Computed values

Formula & Method & Cu-C bond length in the transition state (breaking bond) [Å] & ν‡ (magnitude of the imaginary frequency, fixed slab) [1/cm] & net QTAIM charge on the adsorbate in the transition state [e] & Zero-point energy correction to the forward activation energy [eV] \\
\hline
ligand dissociation Cu(CF3C(O)CC(CF3)O)* → Cu* + CF3C(O)CC(CF3)O* on the Al-terminated (001) face of θ-CuAl2 & rev-vdW-DF2 & 2.34 & 1 & -3.48 & -0.01 \\